Compound; Symmetry; Case; Theory; Remark; Result
C54 TiSi2; Fddd; W substituting for Si, 1 in 24; r²SCAN; -; substitutional energy 1.97 eV
Ga3AlBAs5; Cm; Fe-for-Ga substitution (site 2 of 3), site fraction 1/15; HSE06+SOC; -; "net magnetic moment of the simulation cell (spin only) 3.026 μB; maximum spin magnetic moment on a single atom 3.318 μB; magnitude of the largest atomic orbital magnetic moment 0.147 μB"
BeCu2SnS4; C2; -; r²SCAN; -; electron effective mass 0.21 m₀
Ca6GaAl(100) surface; I4/mmm; film thickness 7.9 Å; r²SCAN; -; surface energy γ 0.60 J/m²
TiSi; Cmmm; -; r²SCAN; -; "a 3.630 Å; lattice parameter b 4.178 Å; cell length c 3.805 Å"
Ta6W5Mo; Immm; neutral Ta vacancy (next to 2 Mo and 6 W), 24-atom cell, from the pure elements; r²SCAN; -; formation energy E_f 5.16 eV
FeCo6Al5; C2/m; Cd-for-Al substitution (site 3 of 3), site fraction 1/15; PBEsol; -; substitutional energy 2.43 eV
CdZn5S4Te2; P3m1; Se-for-Te substitution (site 1 of 2), site fraction 1/8; HSE06; -; "computed width of the largest electronic gap close to E_F 1.215 eV; computed energy separation between the highest filled and lowest empty states 1.215 eV"
Ta3Mo5; I4/mmm; -; EAM (force field); -; "C44 103.3 GPa; ν_VRH 0.319; longitudinal sound velocity v_l (polycrystalline) 5.334 km s⁻¹; polycrystalline shear wave velocity 2.749 km s⁻¹; θ_D^el 360.7 K"
fcc Pd; -; substitutional Cu, site fraction 1/27; SevenNet-0 (machine-learned potential); -; substitutional energy -0.21 eV
tetragonal SrTiO3; I4/mcm; Ag-for-Ti substitution, site fraction 1/8; PBEsol; -; substitutional energy 11.00 eV
Cs2TeCl4Br2; I4/mmm; -; HSEsol; -; "computed lowest direct band-gap energy E_dir 3.348 eV; hole effective mass (harmonic mean over directions) 1.555 m₀"
Cu2STe; P4mm; 2D slab, layer count 4; LDA; doubtful; WF 6.10 eV
MnCoGe(10-10) surface; P-62m; film thickness 21.0 Å; HSE06; -; "near-Fermi-level density of states (DOS, window half-width ≈ 0.2 eV) 0.161 states/eV per atom; spin polarization ratio near the Fermi energy 64.95 %; maximum spin magnetic moment on a single atom 4.019 μB"
PdNi2Sn; P4/mmm; -; PBEsol; doubtful: the average over energy may be far from the value at the Fermi level itself, and can even change the other way; near-Fermi-level density of states (DOS, window half-width ≈ 0.4 eV) 0.757 states/eV per atom
Y4SnC2Bi; P-6m2; neutral C vacancy defect, 32-atom supercell; r²SCAN+D3(BJ); -; near-Fermi-level density of states (DOS, window half-width ≈ 0.4 eV) 0.375 states/eV per atom
AgCuHgSnS4; I-4; Zn-for-Cu substitution, site fraction 1/8; r²SCAN-L; -; computed energy separation between the highest filled and lowest empty states 0.000 eV
Ti8CO4; P-4m2; neutral Ti vacancy defect (next to 3 O), 26-atom supercell; r²SCAN; -; near-Fermi-level density of states (DOS, window half-width ≈ 0.4 eV) 0.606 states/eV per atom
LaInF6; Fm-3m; Cl-for-F substitution, site fraction 1/24; WC; -; "computed width of the largest electronic gap close to E_F 4.888 eV; computed energy separation between the highest filled and lowest empty states 4.888 eV"
NaCuHf2Se5; P2_1/m; Zn-for-Cu substitution, site fraction 1/4; r²SCAN; -; substitutional energy 0.25 eV
Ba2Zn7In; C222; Sr-for-Ba substitution, site fraction 1/6; PBEsol; doubtful: it relaxed to a cell whose proportions differ from the given one's by over 8%; near-Fermi-level density of states (DOS, window half-width ≈ 0.4 eV) 0.579 states/eV per atom
Ge8S3Se4Te; Pm; neutral Se-on-S antisite (site 3 of 3), 32 atoms per supercell, pure elements as reference; LDA; doubtful: it includes the strain energy of another functional's geometry; formation energy E_f 0.22 eV
Mn6ZnGeN2; P4/mmm; Mg-for-Zn substitution, site fraction 1/4; MACE-MPA-0 (machine-learned potential); -; substitutional energy 0.27 eV
HfTiMo2N4(010) surface; C2/m; film thickness 4.3 Å; PBEsol; -; WF 3.47 eV